Computed values

## La2PtZn3Al4 (P-4m2, #115)
r2SCAN results
nearest neighbours (Pt–Al): 2.52 Å
nearest neighbours (Zn–Al): 2.52 Å
nearest neighbours (La–Zn): 3.29 Å